{"compound": "Hf2CN4", "space_group": "P-3m1", "system": "+1% uniaxial strain along [0001]", "method": "hybrid DFT (HSE06)", "a-axis length [Å]": 3.494, "length of lattice vector c [Å]": 8.078, "volumetric mass density [g/cc]": 8.262, "⟨d_NN⟩ [Å]": 1.709, "minimum first-shell distance around C [Å]": 1.225, "longest C bond length in the first coordination shell [Å]": 1.225}